DFT results

r2SCAN+rVV10 run on CuMnNi2 (#15) (remark: not the ground state) finished: magnetic moment per atom = 1.24 μ_B/atom
vdW-DF2 run on FeInRh2 (#123), pressurized to 9 GPa finished: magnetic moment per atom = 1.05 μ_B/atom
PBEsol run on ordered Ge0.8Si0.2 (#160) finished: lowest q = 0 optical phonon frequency ν_opt (minus sign if imaginary) = 46.63 1/cm
PET-MAD-S 1.6 (machine-learned potential) run on Zn4SeSPo2 (I-4), +1% uniaxial strain along [110] finished: average volume per atom = 25.9 Å³ per atom
PBEsol run on N4V3Zr (#139) finished: N(E) within ~0.2 eV of EF = 0.835 states/eV per atom
rVV10 run on NbS8Sn3 (#164), pressurized to 1 GPa finished: lowest q = 0 optical phonon frequency ν_opt (minus sign if imaginary) = -82.96 1/cm
r2SCAN run on Al3CuY2 (#156) (remark: doubtful) finished: Drude plasma energy ħω_p along the c axis = 1.523 eV
r2SCAN run on RuV2 (#139) finished: ΘD (elastic) = 511.4 K
GW (G0W0@PBE) run on Br5ITl2Zr (#107), fixed Cs2ZrBr5I cell finished: calculated band gap = 3.94 eV
SevenNet-0 (machine-learned potential) run on MoPd4 (#166), biaxially strained by -1.5% in the (0001) plane finished: lowest q = 0 optical phonon frequency ν_opt (minus sign if imaginary) = 45.25 1/cm
PET-OMAD-S (machine-learned potential) run on IrS2Tl (#166) finished: heat of formation = -0.39 eV per atom
PBEsol run on Sr2PtPd3 (R-3m) finished: heat of formation = -0.68 eV per atom
r2SCANh run on Ca6O2Se3 (#12), biaxially strained by -1% in the (001) plane finished: calculated band gap = 0.66 eV
PET-MAD-S 1.6 (machine-learned potential) run on Mg4Zn2In (R-3m) finished: lowest q = 0 optical phonon frequency ν_opt (minus sign if imaginary) = 74.14 1/cm
r2SCAN+SOC run on AgBaGaZn2 (#44), pressurized to 2 GPa finished: average volume per atom = 21.8 Å³ per atom
PBEsol run on NbRhTaTi (#216) (remark: doubtful: two programs disagree under PBEsol) finished: λ = 0.375
HSE06 run on Br6In2KY (#146) finished: C13 = 8.67 GPa, C33 = 11.63 GPa, C44 = 4.91 GPa, Poisson's ratio from the Hill-averaged bulk and shear moduli = 0.372, isotropic aggregate VP = 2.127 km/s, polycrystalline shear wave velocity = 0.959 km/s
r2SCAN run on Ag5Sr (#216) (remark: without LO-TO splitting) finished: highest Γ-point phonon frequency = 213 1/cm
MACE-MPA-0 (machine-learned potential) run on As3In4N (#38), biaxially strained by -2.25% in the (001) plane finished: average volume per atom = 25.1 Å³ per atom
SevenNet-0 (machine-learned potential) run on AgNaTe (#216) finished: average volume per atom = 27.8 Å³ per atom
r2SCAN+rVV10 run on ordered WS0.5Te1.5 (#164) finished: heat of formation = -0.25 eV per atom
PBEsol+D3 run on CdOSeSr (#186) finished: conduction-band effective mass = 0.17 m_e
PET-MAD-S 1.6 (machine-learned potential) run on GaLaZn (#44) finished: average volume per atom = 22.7 Å³ per atom
r2SCAN run on InNi2PdSb (#156), pressurized to 2.5 GPa finished: lowest q = 0 optical phonon frequency ν_opt (minus sign if imaginary) = 89.57 1/cm
MACE-MPA-0 (machine-learned potential) run on Cu3Zr2TiN6 (C2/m) (remark: without LO-TO splitting) finished: highest Γ-point phonon frequency = 624 1/cm
PBEsol run on CaSnTe2 (#123) finished: lowest q = 0 optical phonon frequency ν_opt (minus sign if imaginary) = 27.99 1/cm
LDA run on Si11Sn3 (#119) (remark: doubtful: it includes the strain energy of another functional's geometry) finished: heat of formation = 0.11 eV per atom
PBEsol+D3 run on B2PSb (#26) finished: calculated minimum direct band gap = 0.549 eV
MS-B86bl run on GaAl2PSb2 (P3m1), +3.6% biaxial strain in the (0001) plane, other dimensions held finished: calculated band gap = 0.00 eV
r2SCAN run on AuIn2O6Sc (#2) finished: In–neighbour distance averaged over the 6 closest atoms = 2.232 Å
PBEsol run on Sr3CaS4 (Pm-3m) finished: average volume per atom = 25.6 Å³ per atom
r2SCAN run on ordered In0.25Ga0.75P (#156), biaxially strained by -2.4% in the (10-10) plane (remark: doubtful) finished: mean clamped-ion dielectric constant = 9.180, polarization-averaged long-wavelength refractive index = 3.030